First-principles data

crystal & space group & case & functional & remark & mean electron mass [m_e] \\
\hline
C$_{7}$H$_{6}$ClNO$_{2}$ & P$\bar{1}$ & - & HSE06+D3 & doubtful & 4.32 \\
intermetallic CsSrBi & P4/nmm & at 3 GPa & HLE16 & - & 0.26 \\